| crystal | space group | theory | result |
|---|---|---|---|
| La3Pd2PtSn3 | P-62m | r2SCAN | nearest neighbours (Pt–Sn) 2.83 Å; nearest neighbours (Pd–Sn) 2.96 Å; nearest neighbours (La–Pd) 3.13 Å |
| EuCu2 | Imma | r2SCAN | nearest neighbours (Cu–Cu) 2.53 Å; nearest neighbours (Eu–Cu) 3.00 Å |
| La2Ni4Ge3As | P4mm | r2SCAN | nearest neighbours (Ni–Ge) 2.35 Å; nearest neighbours (Ni–As) 2.38 Å; nearest neighbours (La–Ge) 3.23 Å; nearest neighbours (La–Ni) 3.23 Å |
| C13H11Cl2N3O3 | P21 | r²SCAN+rVV10 | nearest neighbours (C–Cl) 1.73 Å |
| NbCoRuSn | F-43m | r2SCAN | nearest neighbours (Co–Sn) 2.72 Å; nearest neighbours (Nb–Co) 2.72 Å; nearest neighbours (Nb–Ru) 2.72 Å |
| C15H9F5N2O | P-1 | r²SCAN+rVV10 | nearest neighbours (C–H) 1.08 Å; nearest neighbours (C–N) 1.29 Å; nearest neighbours (C–F) 1.33 Å; nearest neighbours (C–O) 1.35 Å; nearest neighbours (C–C) 1.37 Å |
| C14H14Mn2N2O16P2 | P-1 | r²SCAN+rVV10 | nearest neighbours (Mn–O) 2.12 Å |
| Cs2ReClF5 | I4mm | r2SCAN | nearest neighbours (Re–F) 1.95 Å; nearest neighbours (Re–Cl) 2.36 Å; nearest neighbours (Cs–F) 3.27 Å |